First-principles data

Task: estimate the transition-state theory on ωB97M-V//r²SCAN+rVV10 with a CCSD(T) cluster correction result for the reaction O-Si(OEt)3* → O-Si(OH)(OEt)2* + CH2=CH2 (alkene elimination; following O-H* + Si(OEt)4 → O-Si(OEt)3* + EtOH; the grafted Si is bonded to one O of the surface) on low-cristobalite SiO2(101) with 4.9 single silanol groups per square nanometre (in-plane supercell area 1.63 nm²) (remark: not checked against measurements).
Answer: log10 of the rate constant of crossing the barrier in s⁻¹ (100 °C) -18.1, log10 of the rate constant of crossing the barrier in s⁻¹ (200 °C) -11.6, log10 of the rate constant of crossing the barrier in s⁻¹ (300 °C) -7.3 and log10 of the rate constant of crossing the barrier in s⁻¹ (400 °C) -4.3

Task: estimate the transition-state theory on RPBE//r²SCAN+rVV10 result for the reaction O-H* + SnI4 → O-SnI3* + HI (first ligand exchange) on hydroxylated wurtzite ZnO(0001), OH_br density = 5.6 nm⁻² (br = bridging) (in-plane supercell area 1.08 nm²) (remark: r2SCAN+rVV10 missed its lab check on barriers; the polar slab has an unscreened field).
Answer: log10 of the rate constant of crossing the barrier in s⁻¹ (from an intermediate, 100 °C) -10.0, log10 of the rate constant of crossing the barrier in s⁻¹ (from an intermediate, 200 °C) -5.3, log10 of the rate constant of crossing the barrier in s⁻¹ (from an intermediate, 300 °C) -2.2 and log10 of the rate constant of crossing the barrier in s⁻¹ (from an intermediate, 400 °C) 0.0

Task: estimate the transition-state theory on rev-vdW-DF2//r²SCAN+rVV10 result for the reaction SiHCl3(g) → SiHCl2* + Cl* (dissociative adsorption; the two halves go to the two atoms of one dimer) at whichever two nearby dimer atoms give the lowest path (bare Si and bare Si) on clean Si(001)-2x1 with its in-plane lattice constant changed by +1.5% (in-plane supercell area 2.44 nm²) (remark: r2SCAN+rVV10 missed its lab check on barriers; a barrierless path may exist).
Answer: log10 of the rate constant of crossing the barrier in s⁻¹ (from the adsorbed state, 800 °C) 11.2 and log10 of the rate constant of crossing the barrier in s⁻¹ (from the adsorbed state, 1000 °C) 11.3

Task: estimate the transition-state theory on ωB97M-V//r²SCAN+rVV10 result for the ligand transfer F* + BCl3 → Cl* + BFCl2, which hands Cl to a top Al atom (originally bonded to 6 F) on six-coordinate site of α-AlF3(01-12) (1.92 nm² slab cell) (remark: r2SCAN+rVV10 missed its lab check on barriers; a lower path may exist; a more strongly bound state lies off this path).
Answer: log10 of the rate constant of crossing the barrier in s⁻¹ (from the adsorbed state, 150 °C) 2.9, log10 of the rate constant of crossing the barrier in s⁻¹ (from the adsorbed state, 250 °C) 4.7 and log10 of the rate constant of crossing the barrier in s⁻¹ (from the adsorbed state, 350 °C) 6.0

Task: estimate the transition-state theory on RPBE//r²SCAN+rVV10 result for the reaction Sc (adatom) + Al (top layer) → Sc (top layer) + Al (adatom) (an adatom's exchange into the top layer) on clean AlN(10-10) surface (in-plane supercell area 1.23 nm²) (remark: not checked against measurements).
Answer: log10 of the rate constant of crossing the barrier in s⁻¹ (1100 °C) 7.7, log10 of the rate constant of crossing the barrier in s⁻¹ (1350 °C) 8.6 and log10 of the rate constant of crossing the barrier in s⁻¹ (1600 °C) 9.2

Task: estimate the transition-state theory on HSE06-D3(BJ)//r²SCAN+rVV10 result for the reaction SiH2Cl* + H* → SiH2* + HCl(g) (elimination from an adsorbed fragment; the group's Cl leaves with the other site's H, and its Si atom bonds to that site) at two neighbouring atoms of a step's edge (Si-SiH2Cl and Si-H) on otherwise hydrogen-terminated 4H-SiC(000-1) surface with steps one bilayer high (in-plane supercell area 2.62 nm²) (remark: not checked against measurements).
Answer: log10 of the rate constant of crossing the barrier in s⁻¹ (1100 °C) 4.2, log10 of the rate constant of crossing the barrier in s⁻¹ (1350 °C) 5.7 and log10 of the rate constant of crossing the barrier in s⁻¹ (1600 °C) 6.7

Task: estimate the transition-state theory on rev-vdW-DF2//r²SCAN+rVV10 result for the reaction SiH2Cl* → SiHCl* + H* (decomposition of an adsorbed fragment; the group's H moves to a surface Si atom that is three or more bonds from its site, and its Si atom bonds to a surface Ge atom that is two bonds from its site) at the two atoms of one dimer (Si-SiH2Cl and Si-Cl) on otherwise clean Si(001)-2×1 with one Ge atom in the nearest like top site not bonded to the site (in-plane supercell area 2.36 nm²) (remark: r2SCAN+rVV10 missed its lab check on barriers; a bare dimer is flat rather than buckled in some state; a spin crossing wasn't calculated; a structure isn't fully relaxed).
Answer: log10 of the rate constant of crossing the barrier in s⁻¹ (400 °C) 6.2, log10 of the rate constant of crossing the barrier in s⁻¹ (600 °C) 7.8, log10 of the rate constant of crossing the barrier in s⁻¹ (800 °C) 8.7 and log10 of the rate constant of crossing the barrier in s⁻¹ (1000 °C) 9.4

Task: estimate the transition-state theory on r²SCAN+rVV10 result for the etch step (*N)SiF3 + HF(g) + NH3(g) → *NH + NH3(g) + SiF4(g) (HF breaking the last Si-N back bond, with NH3 as the proton's relay; once the site has reacted with 2 HF; the site also has a dative bond to *NH2) on amorphous Si3N4 with 4.3 NH2 and 4.3 NH per nm² (at the Si that starts bonded to F at 1.61, F at 1.61, F at 1.63, N at 1.73 and N at 2.15 Å, whose 1.73 Å bond breaks, 1.16 nm² cell) (remark: this method missed its lab check on barriers; a higher saddle may lie on the way; its edge-sharing tetrahedra may be unusually reactive; one patch of a glass that a learned potential made; one site of one small amorphous model; the surface is metastable, as it has a lower form).
Answer: log10 of the rate constant of crossing the barrier in s⁻¹ (from the adsorbed state, 25 °C) -5.3, log10 of the rate constant of crossing the barrier in s⁻¹ (from the adsorbed state, 250 °C) 2.0 and log10 of the rate constant of crossing the barrier in s⁻¹ (from the adsorbed state, 600 °C) 5.8

Task: estimate the transition-state theory on HSE06-D3(BJ)//r²SCAN+rVV10 result for the reaction As (adatom) + Si (top layer) → As (top layer) + Si (adatom) (an adatom's exchange into the top layer) on clean Si(001)-2x1 with its in-plane lattice constant changed by +1.5% (in-plane supercell area 2.44 nm²) (remark: not checked against measurements; a bare dimer is flat rather than buckled in some state; a structure isn't fully relaxed; on this stretched face a flat dimer may be lower; the path was followed in a higher electronic state).
Answer: log10 of the rate constant of crossing the barrier in s⁻¹ (400 °C) 4.3, log10 of the rate constant of crossing the barrier in s⁻¹ (600 °C) 6.3, log10 of the rate constant of crossing the barrier in s⁻¹ (800 °C) 7.5 and log10 of the rate constant of crossing the barrier in s⁻¹ (1000 °C) 8.4

Task: estimate the transition-state theory on HSE06-D3(BJ)//r²SCAN+rVV10 result for the reaction O-AlMe(OiPr)* → O-AlHMe* + Me2C=O (β-hydride elimination; following O-H* + AlMe2(OiPr) → O-AlMe(OiPr)* + CH4; the grafted Al is bonded to one O and one OH of the surface) on hydroxylated α-Al2O3(0001) with 15.3 bridging OH/nm² (in-plane supercell area 1.37 nm²) (remark: not checked against measurements; a lower path may exist; the products lie above the transition state).
Answer: log10 of the rate constant of crossing the barrier in s⁻¹ (100 °C) -17.3, log10 of the rate constant of crossing the barrier in s⁻¹ (200 °C) -10.7, log10 of the rate constant of crossing the barrier in s⁻¹ (300 °C) -6.5 and log10 of the rate constant of crossing the barrier in s⁻¹ (400 °C) -3.5

Q: What does transition-state theory on RPBE//r²SCAN+rVV10 give for the reaction H* + H* → H2(g) (recombinative desorption) at neighbouring atoms of two dimers in one row (Ge-H and Ge-H) on H-terminated Ge(001)-(2×1) with a single Sb atom as the dimer partner of the first atom (no H bonded to Sb, surface unit cell of 2.56 nm²) (remark: r2SCAN+rVV10 missed its lab check on barriers)?
A: The log10 of the rate constant of crossing the barrier in s⁻¹ (300 °C) is 1.3, the log10 of the rate constant of crossing the barrier in s⁻¹ (400 °C) is 3.1 and the log10 of the rate constant of crossing the barrier in s⁻¹ (500 °C) is 4.4.

Q: What does transition-state theory on RPBE//r²SCAN+rVV10 give for the reaction SiH2* → SiH* + H* (decomposition of an adsorbed fragment; the group's H moves to a surface Ge atom that is bonded to its site) bridging neighbouring atoms of two dimers in one row (Ge and Ge) on otherwise clean Ge(001)-2×1 (2.56 nm² cell) (remark: r2SCAN+rVV10 missed its lab check on barriers)?
A: The log10 of the rate constant of crossing the barrier in s⁻¹ (300 °C) is 3.7, the log10 of the rate constant of crossing the barrier in s⁻¹ (400 °C) is 5.1 and the log10 of the rate constant of crossing the barrier in s⁻¹ (500 °C) is 6.2.